Computed values

MoF6/Si2H6 thermal ALD process for Mo on Mo(110), doses: 10 Pa for 2 s then 100 Pa for 10 s, with 5 s purges
functional: a mean-field microkinetic model on RPBE//rev-vdW-DF2 (worse than guessing on published processes)
remark: this model missed its lab check; some by-products' volatility is assumed; self-limited growth
net per-cycle Mo growth at 100 °C: 2.9 atoms/nm²
net per-cycle Mo growth at 200 °C: 9.2 atoms/nm²
net per-cycle Mo growth at 300 °C: 9.7 atoms/nm²
net per-cycle Mo growth at 400 °C: 9.4 atoms/nm²